Simulation summary

Hf_Mo–H_ad complex in free-standing monolayer 2H-MoSe2 by HSE06 -> q at EF = E_VBM + Eg/2 -1 e, most positive thermodynamically stable charge 0.00 e, most negative stable charge state -1 e
one additional Ga atom in a densified amorphous SiO2 network, charge +1, mean over cells' lowest sites by r2SCAN (remark: the glass is a bond-switching model) -> q_Bader(Ga) 0.87 e, M_tot 0.0 μB
amorphous In-Ga-Zn oxide (In:Ga:Zn = 5:1:6), Zn atom (bonded to 4 O; 2.72 Å from the defect) at interstitial H (charge -1; as H on metal; nearest metals Zn at 1.6 Å, In at 2.6 Å, Zn at 2.7 Å, Ga at 3.1 Å and Zn at 3.1 Å) by LAK on r2SCAN geometries (remark: such values missed their lab check; a learned potential made the glass; usually not the lowest form at this charge; includes a lasting rearrangement of the glass) -> ⁶⁷Zn C_Q 23.1 MHz
m-zirconium oxide, Os dopant on a Zr site, charge -3, spin 1/2, about C1 symmetry, nucleus: Zr with 7 O at 2.06 to 2.22 Å, 3.55 Å from the atom with the most spin by HSE06 (remark: not checked against measurements; this charge is never the stable one) -> ⁹¹Zr nuclear quadrupole coupling constant (NQCC) -18.0 MHz, electric field gradient asymmetry parameter 0.45
HfO2 (orthorhombic, Pca21, polar) with 1.56% of the anions replaced by N and 1.56% by H, stress-free, Hf32O62NH cell, lowest unconstrained path found for polarization reversal in 32 formula units by HSE06 on r2SCAN+rVV10 geometries (remark: not checked against measurements) -> ferroelectric switching barrier 64.4 meV per formula unit
a bilayer of boron phosphide on WSSe (S-W-Se from the bottom) in AbA Ba stacking, sites lettered from the bottom, anions in capitals, strained to a common lattice by rev-vdW-DF2 in Quantum ESPRESSO on VASP's geometries (remark: not checked against measurements; a Janus layer's step is sensitive to this code's pseudopotentials) -> electrostatic potential step Δφ across the slab (vacuum above minus below) 712.8 mV
Ti(CH3)Cl3* + H* -> Ti(CH3)Cl2* + HCl* on Si/Ti-terminated Ti5Si3 (0001) by harmonic transition-state theory on RPBE//rev-vdW-DF2 (remark: the program warned about an electronic state; probably too high; no saddle, and the path may rise further) -> log10 of the forward rate constant in site⁻¹ s⁻¹ at 200 °C and unit coverages -23.9, log10 of the forward rate constant in site⁻¹ s⁻¹ at 300 °C and unit coverages -17.4, log10 of the forward rate constant in site⁻¹ s⁻¹ at 400 °C and unit coverages -12.8, base-10 logarithm of the per-site reverse rate constant in s⁻¹ at 300 °C and unit coverages -4.4
m-phase HfO2(001) on an amorphous SiO2 layer, Si atom (bonded to 3 O at 1.66 to 1.71 Å and 1 Hf at 3.08 Å; 1.3 Å from the defect's centre; 0.7 Å into the amorphous SiO2 from the interface) at an O vacancy (charge 0; 0.6 Å into the amorphous SiO2 from the interface) in a stack by r2SCAN ΔSCF on HSE06 geometries (remark: atoms' shifts narrowly missed their lab check; one small model of the interface; the frozen core made Si's shifts 12% too large in test molecules) -> Si 2p chemical shift relative to the same atom in the absence of the defect -1.37 eV
indium gallium oxide (amorphous, 1 In per 5 Ga), O atom (bonded to 1 In and 2 Ga; 3.09 Å from the defect) at an O vacancy (charge +2; the missing O was bonded to 1 In and 2 Ga; nearest metals Ga at 2.2 Å, Ga at 2.4 Å, Ga at 2.8 Å, Ga at 2.8 Å and In at 2.9 Å) by r2SCAN (remark: not checked against measurements; a learned potential made the glass; without the cell's charged background, about 0.2 eV higher per unit of positive charge; with the core hole its sign may differ) -> initial-state chemical shift of the O 1s binding energy from its mean in the defect-free film -0.50 eV, defect-induced initial-state shift in the O 1s binding energy of the same atom 0.21 eV
amorphous-phase In2O3, In atom (bonded to 6 O at 2.01 to 2.48 Å), defect-free, quenched sample 7 by HSE06 on r2SCAN geometries (remark: such values missed their lab check, which had only other elements; a learned potential made the glass) -> C_Q(¹¹⁵In) -201 MHz
the reaction MoCl5* → MoCl4* + Cl* on Si-terminated Mo3Si(110) precovered with 8.9 Si per nm², 1.35 nm² cell by r2SCAN+rVV10//rev-vdW-DF2 (remark: the same calculation in rev-vdW-DF2 missed its lab check on clean surfaces' barriers; further bonds break past the saddle) -> transition-state energy relative to the separately adsorbed products 1.14 eV, apparent activation barrier, referenced to the gas-phase reactant -2.59 eV, TS energy shift, covered minus clean surface, gas-referenced 0.95 eV
gas-phase dissociative ionization e⁻ + AsCl2(hmds) → AsCl(hmds) + Cl⁺ + 2 e⁻, hmds: bis(trimethylsilyl)amido by r2SCAN-D4//ωB97X-D3(BJ) (remark: not checked against measurements) -> minimum energy thermochemically required for the reaction at 0 K 16.24 eV
ordered In0.25Al0.75P (P-43m), Cu dopant on an Al site, an ordered alloy, in the growth that favours it most, with chemical potentials relative to the elements of -0.08 eV for Cu and -1.28 eV for Al by r2SCAN with HSE06 band edges + a polaron self-interaction correction (remark: not checked against measurements) -> defect formation energy at the valence band maximum (q = -1) 2.54 eV, formation energy with the Fermi level at midgap 1.34 eV
the reaction MoO(acac)* → Mo(acac)* + O* on Mo(321), acac: acetylacetonate by rev-vdW-DF2 (remark: this method missed its lab check) -> forward activation barrier from the adsorbed reactant 0.88 eV
a Ga vacancy near the interface of Al2O3 on In0.5Ga0.5As(110), 9.1 Å into the In0.5Ga0.5As from interface 2, the lower (110) face of In0.5Ga0.5As against Al2O3, at a site bonded to 4 As by TASK (remark: one site in one model; the defect moves or rebonds away from this site; the same calculation in HSE06 missed its lab check) -> trap energy ET − EV for the +1/-3 transition, with respect to the In0.5Ga0.5As valence band 0.42 eV
AlN(10-10), with one NH2 on each top Al and one H on each top N, adsorbed product of the step N-H* + ZnEt2 → N-ZnEt* + C2H6, coverage 1.08 per nm² by r2SCAN on r2SCAN+rVV10 geometries (remark: the product may have lower forms) -> adsorbate-induced VL shift vs. the surface before adsorption 0.13 eV
reaction SiH3N(CH3)2* → N(CH3)2* + SiH3* on Si-terminated IrSi(011) (axes b < a < c) precovered with 19.1 Ir per nm², 1.57 nm² cell by RPBE//rev-vdW-DF2 (remark: only an estimate, as no saddle converged; a reactant or product has no intact minimum; further bonds break past the saddle) -> apparent activation barrier, referenced to the gas-phase reactant -0.25 eV
GaN in the NaCl (B1) structure containing 12.5% beryllium and 12.5% hafnium on the metal sites, stress-free, one quasi-random Ga36Be6Hf6N48 cell by r2SCAN+rVV10 -> effective coordination of N atoms 4.8, average first-shell bond length of N 2.044 Å
wurtzite GaN (P63mc), Sc on Ga's site next to interstitial F, charge -1 by r2SCAN (remark: such values missed their lab check, which had only other elements) -> initial-state contribution to the Ga 2p XPS binding-energy shift from the pristine crystal, averaged over 2 atoms 2.5 Å from the defect centre -0.60 eV, initial-state contribution to the Ga 2p XPS binding-energy shift from the pristine crystal, averaged over 2 atoms 2.7 Å from the defect centre -0.36 eV, initial-state shift in Ga 2p core-electron binding energy (ΔCEBE) from its perfect-crystal value, for a single atom 3.5 Å from the defect center -0.34 eV, initial-state shift in Ga 2p core-electron binding energy (ΔCEBE) from its perfect-crystal value, for a single atom 4.1 Å from the defect center -0.29 eV
Ta2N (P-31m), Sc on Ta's site by PBEsol on r2SCAN geometries (remark: not checked against measurements) -> dissolution energy of Sc with elemental bulk Sc and Ta as reference states -0.81 eV
Ag (elemental silver) (Fm-3m), Cl at a vacancy trap site, Cl next to 12 Ag, including the vacancy's formation, Cl taken from HCl with release of H2 by r2SCAN+rVV10 on rescaled r2SCAN geometries (remark: not checked against measurements) -> solution energy without ZPE correction 0.82 eV, energy of dissolution (r2SCAN ZPVE included) 0.79 eV
amorphous In-Ga-Zn oxide (In:Ga:Zn = 5:1:3), O atom (bonded to 2 In and 1 Zn; 3.09 Å from the defect) at an O vacancy holding one H (charge -1; as H on metal; the missing O was bonded to 1 In, 1 Ga and 1 Zn; nearest metals Zn at 1.5 Å, In at 2.1 Å, Ga at 2.5 Å, Zn at 3.3 Å and Zn at 3.4 Å) by HSE06 on r2SCAN geometries (remark: such values missed their lab check; a learned potential made the glass; it may ionize in a larger cell; metals trap two of the electrons, and in HSE06 such forms are almost never as stable as charge +1) -> oxygen-17 quadrupolar coupling C_Q 4.40 MHz
Pd2Si (palladium silicide) (P-62m), vacancy-assisted Bi migration, on Pd's site, paired with a vacancy of Pd by r2SCAN (remark: this method missed its lab check) -> activation energy of diffusion at a fixed vacancy concentration 0.79 eV
amorphous In-Zn oxide (In:Zn = 5:1), O atom (neighbours In at 2.22 Å (which has 6 O), In at 2.22 Å (5 O), In at 2.25 Å (6 O), In at 2.29 Å (5 O); 2.43 Å from the defect) at an O vacancy (charge +2; the missing O was bonded to 3 In; nearest metals In at 2.3 Å, In at 2.4 Å, In at 2.4 Å, In at 3.2 Å and In at 3.5 Å), 1 eV broadening, energy scale calibrated to ZnO's measured peak by LAK with a full core hole on r2SCAN geometries (remark: not checked against measurements; a learned potential made the glass) -> O K-edge XANES peak height (absolute cross section, peak 1 of 3) 1.22 Mb, σ_peak (O K-edge, 2nd of 3 peaks) 0.57 Mb, O K-edge XAS peak height (absolute cross section, 3rd of 3 peaks) 0.62 Mb
paraguanajuatite (bismuth triselenide), Fe dopant on a Bi site by r2SCAN+rVV10 with HSE06 band edges (remark: this method missed its lab check on levels) -> ZPL (h⁺ capture at q = -1) 0.61 eV, relaxation energy for hole capture in charge state -1 0.16 eV, ⟨ħω⟩ (h⁺ capture, initial q = -1) 18 meV, lower bound on the Huang–Rhys factor S for hole capture in charge state -1 8.9, classical NMP hole-capture barrier (initial charge state -1) 0.32 eV, FWHM at 300 K of the luminescence from hole capture by a centre of charge -1 0.22 eV
Si(100)-(2×1):H,OH with one of each on every dimer and all OH along the same edge of the row, C atom (in C2H6Ga; bonded to 3 H and Ga; one of 2 alike) of the adsorbed product of the step O-H* + GaMe3 → O-GaMe2* + CH4, coverage 0.85 per nm² by PBEsol ΔSCF on r2SCAN+rVV10 geometries (remark: its lab check passed, but had no case like this; the surface is metastable, as it has a lower form; the product may have lower forms) -> C 1s core-level binding energy (CLBE, from the surface's pre-adsorption vacuum level, aligned to one measured peak) 288.40 eV
single Hf atom adsorbed on Rh(110) by transition-state theory on PBEsol (remark: the same calculation in r2SCAN+rVV10 missed its lab check on barriers; the adatom is metastable, as it's lower once it enters or rearranges the surface) -> surface-diffusion hop rate per path, second-lowest-barrier direction, 25 °C 2.2e-19 s⁻¹, surface-diffusion hop rate per path, second-lowest-barrier direction, 100 °C 3.4e-13 s⁻¹, surface-diffusion hop rate per path, second-lowest-barrier direction, 250 °C 3.7e-06 s⁻¹, surface-diffusion hop rate per path, second-lowest-barrier direction, 400 °C 0.030 s⁻¹
unsupported 8-cation-layer Hf0.5Zr0.5O2 (011) slab cleaved from the monoclinic P21/c phase, Hf and Zr in alternate planes, with 1 HF taken up on each face per 38 Å² cell by one-shot HSE06 on r2SCAN+rVV10 orbitals and geometries (remark: not checked against measurements) -> surface energy per unit area (mean of both faces, relative to the crystal and free HF at 0 K) 0.36 J/m^2, ΔE vs. bulk m-phase (P21/c) and free HF at 0 K 105.8 meV per cation, ΔE per adsorbed HF with respect to the clean film (negative when adsorption is favored) -2.783 eV
Zr in place of one Si atom 4.4 Å below the Si-terminated tetragonal WSi2(112) surface by rev-vdW-DF2 -> Zr height above the topmost atoms of the clean surface -3.88 Å, Zr off-centering distance 0.53 Å, r(Zr–nearest W) 2.59 Å, r(Zr–nearest Si) 2.67 Å, q_Bader(Zr) 1.20 e, maximum host-atom displacement 0.57 Å
In on Si's site near the interface of SiO2 on Si0.75Ge0.25(001) strained to Si, 3.5 Å into the Si0.75Ge0.25 from interface 1 by TASK (remark: one site in one model; shallow levels aren't counted) -> charge state stable throughout the band gap of Si0.75Ge0.25 -1 e
t-ZrO2 (101) slab in vacuum (P42/nmc, 6 cation layers), indexed on a 3.6 × 3.6 × 5.2 Å cell, bare, doped with 1 Al for Zr and 1 F for O per 45 Å² cell, dopants in the outermost cation layer by r2SCAN+rVV10 (remark: this method missed its lab check) -> ΔE_seg vs. mid-slab site (< 0 if segregation is favored) -1.018 eV per Al
(10-10)-oriented beta-Si3N4 with surface concentrations of 4.5 NH2/nm2 and 4.5 NH/nm2, reaction N-H* + WF6 → N-WF5* + HF (first ligand exchange), 1.32 nm² cell by r2SCAN+rVV10 (remark: other bonds change too) -> zero-point energy correction to the activation barrier from the adsorbed state -0.14 eV, ΔZPE (separated reactants → transition state) -0.08 eV, ZPE correction to the reaction energy from separated reactants to separated products -0.08 eV